Calculations on H2SeO4 (space group P212121) (+1% strain along [010], no Poisson relaxation) with MACE-MPA-0+D3(BJ) (machine-learned potential) yield a strain energy per atom of 0.163 meV atom⁻¹ and a uniaxial stress (+ tensile, − compressive) of 0.429 GPa.
With PET-OMat-S (machine-learned potential), we obtain for ordered In0.5Ga0.5N (space group P3m1) (biaxial ε∥ = +2%, (10-10) plane) a strain energy per atom of 9.444 meV atom⁻¹ and an avg. in-plane stress (+ = tension) of 5.297 GPa.
Calculations on PbCu2O2 (space group C2/c) (biaxial ε∥ = -0.75%, (001) plane) with PET-OMat-S (machine-learned potential) yield a strain energy per atom of 0.425 meV atom⁻¹ and an avg. in-plane stress (+ = tension) of -0.587 GPa.
With DFT-PBEsol, we obtain for Ga2S3 (space group R-3c) (biaxial ε∥ = +3.6%, (0001) plane) a strain energy per atom of 26.98 meV atom⁻¹ and an avg. in-plane stress (+ = tension) of 6.356 GPa.